Calculated properties

According to r2SCAN+rVV10, a Zn atom (in C2H5Zn; bonded to C, and to 2 O of the surface) of reacted ZnEt2 (split into C2H5Zn (on O) and C2H5 (on Al)) on bare, unpassivated amorphous Al2O3 (θ = 0.90 nm⁻²) (remark: one small patch, and a learned potential made the glass; other products may be lower) has a bond length Zn-C of 1.93 Å, a shortest bond length Zn-O (to the surface) of 1.97 Å, a longest bond length Zn-O (to the surface) of 2.02 Å and a height above the adsorbate-free surface's top heavy atom of 1.3 Å. According to r2SCAN+rVV10, a Zn atom (in C2H5Zn; bonded to C, and to 3 F of the surface) of reacted ZnEt2 (split into C2H5Zn (on F) and C2H5 (on Al)) on AlN(0001) slab with three F adatoms per four first-layer Al atoms (θ = 1.00 nm⁻²) (remark: the slab has an unscreened polarization field; other products may be lower) has a bond length Zn-C of 1.92 Å, a shortest bond length Zn-F (to the surface) of 2.04 Å, a longest bond length Zn-F (to the surface) of 2.13 Å and a height above the adsorbate-free surface's top heavy atom of 1.2 Å.